| Compound | System | Method | Remark | Result |
|---|---|---|---|---|
| an O vacancy near the interface of HfO2 on Ga-terminated GaAs(001) | 2.3 Å into the amorphous HfO2 from interface 2, the lower cation-terminated (001) face of GaAs against HfO2, at a site bonded to 3 Hf | HSE06 | one site in one model; one charge is only metastable; the defect moves or rebonds away from this site; a charge may be bound only by the small cell; this method missed its lab check; includes rebonding | vertical CTL from q = 0 to q = +1 with respect to the GaAs VBM 0.35 eV; ΔQ = (Σ m$_{i}$ ΔR_i²)^½ between charge states +1 and 0 22.0 amu^½ Å |
| an As vacancy near the interface of Al2O3 on As-terminated GaAs(001) | 9.4 Å into the GaAs from interface 1, the upper As-terminated (001) face of GaAs against Al2O3, at a site bonded to 4 Ga | HSE06 | one site in one model; a metastable level; the defect moves or rebonds away from this site; not converged with the cell's size; this method missed its lab check; includes rebonding | vertical CTL from q = -2 to q = -1 with respect to the GaAs VBM 0.56 eV; energy gained by relaxing the defect in charge state -1 from the geometry of charge state -2 0.67 eV; ΔQ = (Σ m$_{i}$ ΔR_i²)^½ between charge states -1 and -2 17.1 amu^½ Å |
| an As vacancy near the interface of pseudomorphic Al0.25Ga0.75As on GaAs(001) | 6.4 Å into the GaAs from interface 1, at a site bonded to 4 Ga | HSE06 | one site in one model; a metastable level; this method missed its lab check | vertical CTL from q = +3 to q = +2 with respect to the GaAs VBM 0.42 eV; energy gained by relaxing the defect in charge state +2 from the geometry of charge state +3 0.33 eV; ΔQ = (Σ m$_{i}$ ΔR_i²)^½ between charge states +3 and +2 5.2 amu^½ Å |